MACE-MPA-0 (machine-learned potential) run on CuInSn2O6 (R3) finished: atomic volume = 12.8 Å³ per atom
DFT-PBE run on GeSc2Te2S2 (#119) (remark: doubtful: it includes the strain energy of another functional's geometry) finished: mixing enthalpy with respect to I-4m2 GeSc2Te4 and I-4m2 GeSc2S4 = 123.5 meV atom⁻¹
optB88-vdW run on Li3Sb (Fm-3m), (110) surface, 18.5 Å film finished: E_vac − E_CBM = 3.07 eV [measured: Li3Sb (hexagonal, P63/mmc): electron affinity = 2.9 eV (n-type photocathode)]
DFT-PBE run on α-cristobalite GeO2, (001) face, slab thickness = 5.5 Å finished: mean nearest-neighbour distance = 1.714 angstrom, slab thickness between the outermost nuclei = 5.244 angstrom, shortest interatomic distance = 1.640 angstrom
AM05 run on Li4Ga2AlInO8 (#5) finished: directionally averaged hole effective mass (harmonic mean) = 1.800 m_0
DFT-PBE run on beta-Sn3N4, (0001) face, slab thickness = 6.9 Å finished: E_vac − E_CBM = 5.10 eV
DFT-PBEsol run on HfTi2N3 (#139), (110) face, slab thickness = 8.7 Å finished: N(E) within ~0.2 eV of EF = 0.468 states/eV per atom
DFT-PBE run on L10 NiFe, (101) face, slab thickness = 8.2 Å finished: mean nearest-neighbour distance = 2.475 angstrom, slab thickness between the outermost nuclei = 6.142 angstrom, shortest interatomic distance = 2.471 angstrom
SevenNet-0 (machine-learned potential) run on Cd6Zn3HgSe2Te8 (#5) finished: bulk elastic modulus = 36 GPa
HSE06@PBE run on SrMgSe2 (P4/mmm), (110) surface, 5.9 Å film finished: ionization potential = 5.34 eV
DFT-PBE run on Be4CuZn (#216), neutral missing Cu atom (VCu), 48-site supercell finished: mean radial shift ⟨Δr⟩ of the defect's first neighbours (negative if inward) = -0.014 angstrom, largest host-atom relaxation distance = 0.077 angstrom
DFT-PBEsol run on 9R Li, neutral Li self-interstitial (Li(i)), 48-site supercell finished: N(E) within ~0.4 eV of EF = 0.443 states/eV per atom
DFT-PBE run on ordered In0.75Ga0.25P (#38), Al on the Ga site (AlGa), 1 out of 4 (remark: doubtful: it includes the strain energy of another functional's geometry) finished: substitution energy E_sub = -0.49 eV
DFT (LDA) run on ScAl3O6 (#146), neutral missing Sc atom (VSc), 40 atoms per supercell, pure elements as reference (remark: doubtful: it includes the strain energy of another functional's geometry) finished: formation energy E_f = 13.47 eV
DFT-PBEsol run on CoIr2 (#164), (0001) face, slab thickness = 12.7 Å finished: N(E) within ~0.2 eV of EF = 1.304 states/eV per atom, spin polarization P close to the Fermi level = -14.78 %, largest local magnetic moment (spin contribution) = 1.543 μ_B
DFT-PBE run on A15 V3Al, Pb on the Al site (Pb(Al)), 1 out of 8 finished: net spin magnetisation per cell = 0.002 μ_B, largest local magnetic moment (spin contribution) = 0.000 μ_B
LDA (VWN) run on hexagonal close-packed Zn finished: N(E) within ~0.4 eV of EF = 0.201 states/eV per atom
RPBE run on α-CsHF2 (I4/mcm) finished: formation enthalpy = -2.39 eV atom⁻¹ [measured: formation enthalpy = -923.8 kJ/mol (single crystal, 298 K)]
DFT-PBEsol run on LuThAl6 (#187), neutral N interstitial defect (N(i)), 24-site supercell finished: N(E) within ~0.4 eV of EF = 0.415 states/eV per atom
DFT-PBE run on CsO3Cl (#31) finished: lattice parameter a = 6.554 angstrom, lattice parameter b = 4.709 angstrom, lattice constant c = 6.899 angstrom, ρ_calc = 3.374 g/cc, mean nearest-neighbour distance = 1.869 angstrom, shortest interatomic distance = 1.510 angstrom [measured: CsO3Cl (hexagonal, R3m): density = 3.57 g/cm³ (298 K)]
PET-MAD-S 1.6 (machine-learned potential) run on HfTa3 (#65) finished: formation enthalpy = 0.08 eV atom⁻¹
DFT-r2SCAN run on Ru2Rh (C2/m), (001) surface, 18.4 Å film finished: mean nearest-neighbour distance = 2.619 angstrom, slab thickness between the outermost nuclei = 16.70 angstrom, shortest interatomic distance = 2.572 angstrom
DFT-PBEsol run on Pb3S2Se (#71), (001) face, slab thickness = 12.7 Å finished: ionization potential = 4.47 eV
MEAM (force field) run on B2 LiMg finished: bulk elastic modulus = 21 GPa
DFT-PBEsol run on In4GaPAs4 (R3m) finished: lowest optical-branch frequency at the BZ center (negative for an imaginary mode) = 31.65 cm-1
PBE+D3(BJ) run on In4Te2SeS (#156) finished: calculated maximum bandgap in the neighbourhood of the Fermi energy = 0.257 eV, calculated electronic gap between occupied and empty levels = 0.257 eV
HSE06@PBE run on BiSbTe3 (C2/m), sheet, 1 layer finished: calculated electronic band gap = 1.25 eV
PBE+D3(BJ) run on HfZrV2S8 (#12) finished: atomic volume = 18.8 Å³ per atom
DFT-HSE06 run on In2AlPAs2 (#156), neutral missing As atom (VAs) (next to 1 Al and 3 In), 24-site supercell (remark: doubtful) finished: net spin magnetisation per cell = 0.500 μ_B, largest local magnetic moment (spin contribution) = 0.058 μ_B
DFT-PBEsol run on zinc-blende CuI, neutral F interstitial defect (F(i)), 32-atom supercell, Cu-rich conditions finished: formation energy E_f = -1.70 eV
DFT-r2SCAN run on ordered Hg0.5Zn0.5Se (#160), (11-20) face, slab thickness = 4.1 Å finished: mean nearest-neighbour distance = 2.437 angstrom, slab thickness between the outermost nuclei = 2.734 angstrom, shortest interatomic distance = 2.372 angstrom
DFT-PBE run on WCu (Cmme), (001) surface, 8.0 Å film finished: work function φ = 5.51 eV